First-principles data

Ag2SiS3 (Imm2) by LDA -> volume 19.9 Å³/atom
BaSr3Sb2O (I4mm) by LDA -> volume 29.8 Å³/atom